1. tetragonal lanthanum oxychloride (P4/nmm), +4.5% biaxial strain in (100), no Poisson relaxation: PBEsol+D3(BJ) mean electron mass 1.34 electron masses
2. 3C-germanium carbide, (110)-plane biaxial strain: -0.75%: GFN1-xTB (tight binding) mean electron mass 0.37 electron masses
3. θ-alumina, +1.6% biaxial strain in (001), no Poisson relaxation: SCAN mean electron mass 0.38 electron masses
4. strontium selenogallate (Cccm), +2.4% biaxial strain in (010), no Poisson relaxation: DFT-PBEsol mean electron mass 0.38 electron masses